Calculated properties

| crystal | space group | system | method | result |
|---|---|---|---|---|
| F₆FeRbRh | #74 | - | DFT (r2SCAN) | magnetization M 0.00 μ_B/atom |
| beta-AlCo | - | pressure: 10 GPa | BLYP | cell volume per atom 11.5 Å^3/atom |